DFT results

formula & space group & system & lab value & theory & remark & result \\
\hline
AgCu2PSe4 & I-42m & Mn substituting for Cu, 1 in 8 & - & r²SCAN & - & net magnetic moment of the simulation cell (spin only) 4.077 μ_B; maximum site-projected spin moment 4.139 μ_B \\
Ru2PtAl3 & Cmmm, orthorhombic & - & - & LDA & doubtful: it includes the strain energy of another functional's geometry & E_form -0.9 eV per atom \\
Ca2Au3InGa4 & P-4m2 & Cd substituting for Ga (site 1 of 3), 25% Cd & - & r²SCAN & - & lattice parameter a 4.272 Å; cell length c 11.75 Å; average nearest-neighbor distance at the 4-coordinate dopant site 2.750 Å; relative change in volume per atom 3.585 % \\
tetragonal InTe & I4/mcm, tetragonal & Zn dopant on an In site (4-fold site), 1 in 16 & - & r²SCAN & doubtful & ΔE_sub 0.3 eV \\
rock salt PuBi & - & La dopant on a Pu site, 1 in 16 & - & GGA-PBEsol & - & lattice parameter a 6.322 Å; average nearest-neighbor distance at the 6-coordinate dopant site 3.216 Å; relative change in volume per atom 0.862 % \\
MoO3-II & - & Bi dopant on a Mo site, 12.5% Bi & - & r2SCAN+rVV10 & - & lattice parameter a 3.897 Å; unit-cell parameter b 3.728 Å; cell length c 7.107 Å; average nearest-neighbor distance at the 4-coordinate dopant site 2.043 Å; relative change in volume per atom 1.423 % \\
CrPt6Sb & P4/mmm & - & - & GGA-PBEsol & - & lattice parameter a 3.939 Å; cell length c 7.954 Å \\
ordered Ba0.5Sr0.5Al2O4 & Imm2, orthorhombic & neutral O vacancy defect (site 2 of 3), 28-atom cell, from the pure elements & - & TM & doubtful: it includes the strain energy of another functional's geometry & ΔE_f 6.0 eV \\
stannite Cu2CdSnS4 & I-42m & - & band gap 1.41 eV & SG4 & - & calculated widest gap in the density of states around E_F 0.330 eV; calculated energy of the lowest unoccupied state relative to the highest occupied state 0.017 eV \\
BaMo6Te6 & P-6, hexagonal & Sb dopant on a Mo site (site 1 of 2), 1 in 12 & - & r2SCAN+D3(BJ) & - & calculated energy of the lowest unoccupied state relative to the highest occupied state 0.050 eV \\
Cu3In2 & P-3m1 & (0001) surface, 21.5 Å film & - & r²SCAN & doubtful & density of states N(E) averaged over approximately E_F ± 0.2 eV 0.306 states/eV per atom \\
Rh3In & Pmmn, orthorhombic & - & - & r2SCAN+SOC & - & density of states N(E) averaged over approximately E_F ± 0.2 eV 0.983 states/eV per atom \\
S4O15I2 & P1 & Se substituting for I (site 1 of 2), 16.7% Se & - & LDA & doubtful: differences from other cells or methods may come from unequal k-meshes, smearings or other settings & maximum site-projected spin moment 0.631 μ_B \\
Zr12C6AsP2Se3 & P-62m & - & - & r2SCAN+SOC & - & mean atomic volume 16 Å³/atom \\
VNbO4 & I-4m2, tetragonal & P dopant on an O site (next to 1 Nb and 2 V), 1 in 20 & - & r2SCAN+D3(BJ)-ATM & - & degree of spin polarisation around E_F 70.80 %; net magnetic moment of the simulation cell (spin only) 6.644 μ_B; maximum site-projected spin moment 1.623 μ_B \\
Ag4ZnIn2 & C2/m, monoclinic & (100) face, 5.8 Å film & - & BEEF-vdW & - & work function 4.3 eV \\